First-principles data

Task: estimate the DFT (r2SCAN) result for N at the Σ9 symmetric tilt grain boundary with [1-10] tilt axis and (221) habit plane in fcc Ir (one solute atom per 0.89 nm²) (remark: only its sign was checked against measurements).
Answer: change in Griffith work of interfacial separation per solute atom (Rice-Wang, negative if embrittling), solute kept at the site where cleavage finds it -2.02 eV and change in the Griffith work of interfacial separation due to the solute (solute left at the site where cleavage finds it) -0.36 J m⁻²